Calculated properties

With r2SCAN, we obtain for GdPt2In (No. 194) a crystallographic density D_x of 13.42 g cm⁻³, an energy relative to competing phases of -26 meV/atom, an E_coh of 5.48 eV atom⁻¹ and an electronic density of states at the Fermi level N(E_F) of 0.48 per eV per atom.

Calculations on Na3WO4Br (P63mc) with r2SCAN yield a crystallographic density D_x of 3.56 g cm⁻³ and an E_coh of 4.84 eV atom⁻¹.

Calculations on LaPb2 (I41/amd) with r2SCAN yield a crystallographic density D_x of 9.83 g cm⁻³, an energy relative to competing phases of 1 meV/atom, an E_coh of 3.84 eV atom⁻¹ and an electronic density of states at the Fermi level N(E_F) of 0.60 per eV per atom.

When ReP2 (cubic) is measured, the density is 8.83 g/cm³. Calculations on ReP2 (No. 12) with r2SCAN yield a crystallographic density D_x of 9.50 g cm⁻³ and an electronic density of states at the Fermi level N(E_F) of 0.158 per eV per atom.

Calculations on BaSrAl6 (Amm2) with BEEF-vdW yield a crystallographic density D_x of 3.21 g cm⁻³ and an electronic density of states at the Fermi level N(E_F) of 0.45 per eV per atom.

Calculations on double perovskite Sr2AlTaO6 (Fm-3m) with r2SCAN yield a crystallographic density D_x of 6.74 g cm⁻³, an energy relative to competing phases of -55 meV/atom and an E_coh of 6.59 eV atom⁻¹.

With r2SCAN, we obtain for NaLa5H5S4 (No. 160) a crystallographic density D_x of 4.71 g cm⁻³, an E_coh of 4.49 eV atom⁻¹ and an electronic density of states at the Fermi level N(E_F) of 0.142 per eV per atom.

Calculations on Ir3InB4 (No. 176) with r2SCAN yield a crystallographic density D_x of 13.74 g cm⁻³, an energy relative to competing phases of 216 meV/atom, an E_coh of 6.07 eV atom⁻¹ and an electronic density of states at the Fermi level N(E_F) of 0.09 per eV per atom.